Within MACE-MPA-0 (machine-learned potential), the (311) surface of fluorite-type PtAl2 (Fm-3m) (10.7 Å film) is found to have a surface energy σ of 1.5 J/m2. A lithium-on-magnesium substitution (Li_Mg) in Mg-Pt-Pd compound MgPt6Pd (Fm-3m, cubic) (1 of 4 replaced) was studied in r2SCAN+SOC (remark: doubtful), where its substitution energy E_sub equals 0.6 eV. Within r2SCAN meta-GGA, the Ir-Rh-Pt-Al compound Ir3Rh3Pt2Al8 (Fmm2, orthorhombic) is found to have an electronic density of states near the Fermi level (within about 0.4 eV) of 0.257 states/eV per atom and an excess enthalpy over a mechanical mixture of Pmmm Rh3PtAl4 and Pmmm Ir3PtAl4 of 1.162 meV atom⁻¹. A neutral germanium vacancy (V_Ge) in Ti5Ge2Sb (I4/mcm, tetragonal) (32-atom supercell, elemental reference states) was studied in DFT (PBEsol) (remark: doubtful: it relaxed to a cell whose proportions differ from the given one's by over 8%), where its formation energy E_f equals 3.4 eV. Within HSE06 hybrid DFT, a neutral tungsten vacancy (V_W) (site 2 of 4) in TaW4S9Te (R3m, rhombohedral) (45-atom supercell) is found to have an electronic density of states near the Fermi level (within about 0.4 eV) of 0.178 states/eV per atom. Within DFT (PBEsol), Mg6La2Ge3 (P-62m) is found to have an average volume per atom of 23 A^3/atom. Within DFT (PBEsol), a neutral O vacancy (1-fold site) in CoSO4 (Pnma) (48-atom cell) (remark: not the ground state) is found to have a net magnetic moment of the simulation cell (spin only) of 24 Bohr magnetons and a largest atomic spin magnetic moment of 2.540 Bohr magnetons. Within r2SCAN meta-GGA, the (100) surface of lanthanum ruthenium cobalt boride LaRuCoB2 (I-4m2, tetragonal) (t_film = 5.6 Å) is found to have a surface energy σ of 2.3 J/m2.